Computed values

Task: estimate the r2SCAN meta-GGA result for LaBi₂Al₅S₁₂ (#142).
Answer: K_0 78 GPa

Q: What does r²SCAN+rVV10 give for PtSi2S6 (P-31m)?
A: The K_0 is 46 GPa.

Task: estimate the r2SCAN meta-GGA result for Dy₂Fe₁₂As₇ (#174).
Answer: K_0 108 GPa

Q: What does r²SCAN+rVV10 give for Sc₃AsSeS (#156)?
A: The K_0 is 96 GPa.